Calculated properties

GFN1-xTB (tight binding) predicts that Al₃P₂As (P3̄m1) ((0001) biaxial strain, ε = +2%) has a V/N of 17.3 Å³ per atom.

DFT-r2SCAN predicts that a two-dimensional crystal of HfSSe has an ionization energy of 6.14 eV.

optB88-vdW predicts that Ag₂Ba₂PSb (P6̄m2) (constrained to the Ba₂Ag₂PAs lattice) (remark: doubtful) has a density of electronic states g(E) within roughly 0.2 eV on either side of the Fermi level of 0.108 states/eV per atom.

In the lab, Pt (Fm-3m) shows a longitudinal speed of sound of 4080 m/s, or 4.08 km/s (fcc, 293 K), a transverse speed of sound of 1.67 km/s (polycrystal, 293 K) and a Debye temperature of 225 K. PET-MAD-S 1.6 (machine-learned potential) predicts that Pt has a longitudinal wave velocity of the polycrystalline aggregate of 3.471 km/s, a v_t (polycrystal) of 1.171 km/s and a Debye temperature from elastic constants of 159.3 K.

DFT-PBEsol predicts that Sn₃SiGe₄ (Cm) (under uniaxial strain of -2.25% in the [010] direction, other dimensions fixed) has a density of electronic states g(E) within roughly 0.2 eV on either side of the Fermi level of 0.124 states/eV per atom, an E_strain of 4.318 meV/atom and a uniaxial stress (tension positive) of -2.157 GPa.

DFT-PBE predicts that cubic NbSrO₃ ((001) biaxial strain, ε = -1.2%) (remark: doubtful) has an E_strain of 4.562 meV/atom.

DFT-PBEsol predicts that BiAgAuPd (R3̄m) has a density of electronic states g(E) within roughly 0.2 eV on either side of the Fermi level of 0.291 states/eV per atom.

PBE+D3(BJ) gives TaSnS3Se (P3m1) a density of electronic states g(E) within roughly 0.2 eV on either side of the Fermi level of 0.350 states/eV per atom.